| compound | space group | system | method | principal ¹³C hyperfine coupling constant of smallest magnitude [MHz] | A(¹³C) principal value (second largest in magnitude) [MHz] | ¹³C hyperfine tensor eigenvalue with the largest absolute value [MHz] | part of the ¹³C hyperfine constant a_iso due to core-electron spin polarization [MHz] |
|---|---|---|---|---|---|---|---|
| 4H-silicon carbide | P63mc | V_Si-P_Si complex, 4H polytype, charge -2, spin 1/2, on the hexagonal site of Si and the quasi-cubic site of Si, about C1 symmetry, nucleus: C with 3 Si at 1.83 Å, with the most spin | HSE | 58.3 | 58.5 | 230 | -65.6 |